SCAN run on Fe1 Ir6 Nb1 [P-6m2, No. 187] (remark: not the ground state) finished: density of electronic states g(E) within roughly 0.4 eV on either side of the Fermi level = 0.657 states/eV per atom, spin polarisation in the vicinity of the Fermi level = 28.85 %, largest single-site spin moment (m_max) = 3.254 Bohr magnetons